DFT results

## NbWMoCo5 (space group Amm2), neutral W vacancy, 32-atom cell
r2SCAN meta-GGA results
remark: doubtful
mean radial displacement of the defect's first coordination shell (positive outward): -0.046 angstrom
greatest distance moved by any host atom: 0.211 angstrom

## Sc5BiSe4 (010) (space group #71), 8.3 Å film
BEEF-vdW results
remark: doubtful: it includes the strain energy of another functional's geometry
γ_surf: 0.36 J m⁻²

## Au6Cu (space group #123)
BEEF-vdW results
average DOS within approximately ±0.4 eV of the Fermi level: 0.265 states/eV per atom

## CaPt2O4 (space group #131), neutral interstitial nitrogen atom (N_{i}), 28-atom cell
HSE06 hybrid DFT results
average DOS within approximately ±0.4 eV of the Fermi level: 0.225 states/eV per atom

## gamma-Ni2SiO4, nitrogen-for-oxygen substitution (NO), 1 in 16
r²SCANh results
total magnetization of the cell: 15 Bohr magnetons
maximum local spin moment: 1.724 Bohr magnetons

## ceria (CeO2) (space group Fm-3m), K substituting for Ce, 1 in 8
AK13 results
total magnetization of the cell: 3.002 Bohr magnetons
maximum local spin moment: 0.231 Bohr magnetons

## Y3MnAlPS6 (space group #1), middle pair
MACE-MPA-0 (machine-learned potential) results
remark: not the ground state
defect pairing energy (negative when pairing is favourable): 0.677 eV

## Nb3Al2C (space group P4132), P substituting for C, 1 in 4
HSE06 hybrid DFT results
remark: doubtful: it includes the strain energy of another functional's geometry
substitutional energy: 0.21 eV

## Fe2PtNi (space group #139)
HSE06 hybrid DFT results
remark: doubtful: the cells may be in different spin or electronic states, so their differences needn't come from the stated change
average DOS within approximately ±0.4 eV of the Fermi level: 0.404 states/eV per atom
DOS spin polarization near E_F: -58.59 %
maximum local spin moment: 3.303 Bohr magnetons

## CdO, (10-10) film, about 13 Å thick, with Te for the outermost O
optB86b-vdW results
remark: doubtful
E_vac − E_F: 4.34 eV

## SrAg2SbAs (100) (space group #129), 6.9 Å film
r²SCAN+SOC results
remark: doubtful: it includes the strain energy of another functional's geometry
γ_surf: 0.61 J m⁻²

## La3Al4GaSnO14 (space group #5)
DFT (PBEsol) results
atomic volume: 12.7 Å^3/atom

## K2CdSbH (space group P21/m), (100) surface, 14.1 Å film
HSE06 hybrid DFT results
EA: 0.94 eV

## BaHfS3 (space group #65), niobium-for-hafnium substitution (NbHf), 1 in 6
SevenNet-0 (machine-learned potential) results
substitutional energy: 2.26 eV

## Al6C3N2 (space group R-3m, rhombohedral), Bi dopant on an Al site (next to 3 C), 1 out of 18
r2SCAN meta-GGA results
remark: doubtful: the moment doesn't fit the electron count, so bands are partly filled on this k-mesh
total magnetization of the cell: 0.518 Bohr magnetons
maximum local spin moment: 0.030 Bohr magnetons

## Sr3CoC3N3 (space group #176)
PET-OMat-S (machine-learned potential) results
atomic volume: 18.2 Å^3/atom

## Hf3Ir2Au3 (space group #189), neutral hafnium-on-iridium antisite (HfIr), 24-atom cell
HSEsol results
remark: doubtful
average DOS within approximately ±0.4 eV of the Fermi level: 0.425 states/eV per atom

## PtIn2 (space group Fm-3m)
r²SCAN+D3(BJ)-ATM results
average DOS within approximately ±0.4 eV of the Fermi level: 0.364 states/eV per atom

## SrGe2I6, sheet
r2SCAN meta-GGA results
calculated largest E_g near the Fermi energy: 2.649 eV
calculated ε(lowest unoccupied) − ε(highest occupied): 2.649 eV

## t-ZrO2, tungsten-for-zirconium substitution (WZr), 1 in 8
HSE06 hybrid DFT results
calculated largest E_g near the Fermi energy: 2.611 eV
calculated ε(lowest unoccupied) − ε(highest occupied): 2.510 eV
total magnetization of the cell: 2 Bohr magnetons
maximum local spin moment: 1.591 Bohr magnetons
measured: undoped ZrO2 (tetragonal, P42/nmc): band gap 5.8 eV

## Nb5VMo6Si4 (space group #5)
HSE06 hybrid DFT results
formation enthalpy: -0.49 eV per atom

## Y3RhGa3Si2 (10-10) (space group #189), 5.9 Å film
PBEsol+DMFT results
largest persistent d-electron local moment in the paramagnet: 0.048 Bohr magnetons
largest instantaneous d-electron local moment: 1.196 Bohr magnetons
quasi-particle mass in units of the bare band mass: 1.012

## MnCoPd2Ni8 (space group #2)
r2SCAN meta-GGA results
net magnetic moment μ: 0.99 μB per atom

## TaMo3CN3 (space group #156), silicon-for-carbon substitution (SiC), 1 in 4
PET-OMAD-S (machine-learned potential) results
substitutional energy: 2.92 eV